PBEsol on HSE06 geometries gives a boron substitutional on magnesium neighboring a nitrogen substitutional on oxygen in B1 MgO (charge -1, spin 1/2, about Cs symmetry, nucleus: Mg with 5 O at 2.02 to 2.15 Å, 1 N at 2.09 Å and 1 B at 2.38 Å, 2.38 Å from the atom with the most spin) (remark: this charge is never the stable one) a quadrupole coupling eQVzz/h of ²⁵Mg of -6.73 MHz and a net spin on the atom (in its Voronoi cell) of 0.012 electrons.